DFT results

boron diffusion along the (101̄3)[12̄10] symmetric tilt grain boundary in hexagonal close-packed ruthenium | RPBE (remark: the same calculation in r2SCAN missed its lab check) | activation energy for diffusion along [12̄10] (including any defect formation energy): 2.15 eV | activation energy for diffusion along [303̄2̄] (including any defect formation energy): 3.23 eV | minimum activation energy over directions, referenced to bulk diffusion: 0.48 eV | Qgb − Qv + E_seg (minimum over directions, E_seg < 0 for segregation): -1.33 eV
Al GB diffusion, Σ5 (001) twist boundary in fcc Cu | GGA-PBEsol (remark: the same calculation in r2SCAN missed its lab check) | activation energy for diffusion along [310] (including any defect formation energy): 0.94 eV